* Li2Ca2N (space group No. 166): r2SCAN+rVV10 average volume per atom 24.0 Å³/atom
* Cs2Zn2(SO4)3 (space group No. 198): HSE06, of the electrons alone, at long wavelengths RI 1.626, optical birefringence 0.000
* MgNb3O8 (space group No. 1): r2SCAN (remark: the magnetic order is undecided) maximum atomic magnetic moment μ_max 0.32 μB, magnetization 0.09 T, lowest energy among non-FM spin configurations, referenced to FM 12 meV per magnetic atom
* Li3BC2 (space group C2/m): vdW-DF-cx volumetric mass density 1.60 g/cm3, E_hull (compound itself excluded from the hull) 40 meV/atom, N(EF) 0.18 per eV per atom